Simulation summary

| Formula | Space group | Method | E_form [eV atom⁻¹] |
|---|---|---|---|
| In₂Ga₄PAs₅ | P3m1 | SevenNet-l3i5+D3(BJ) (machine-learned potential) | -0.25 |